low-density amorphous InGaZnO₄ (4.75 g/cm³), O atom (bonded to 2 In and 2 Zn; 3.22 Å from the defect) at interstitial H (charge -1; as a hydroxyl; nearest metals Zn at 2.5 Å, In at 2.6 Å, Zn at 2.6 Å, In at 3.0 Å and Zn at 3.0 Å) | DFT-r2SCAN (remark: not checked against measurements; a learned potential made the glass; it may ionize in a larger cell; metals trap two of the electrons, and in HSE06 such forms are almost never as stable as charge +1; without the cell's charged background, about 0.2 eV higher per unit of positive charge; with the core hole its sign may differ) | initial-state chemical shift of the O 1s binding energy from its mean in the defect-free film 0.20 eV | initial-state contribution to the O 1s binding energy shift, referenced to the same atom with no defect present 0.23 eV